Computed values

At the r²SCAN level, RbMn2I3Br2 (C2) shows an energy of formation of -1.17 eV/atom.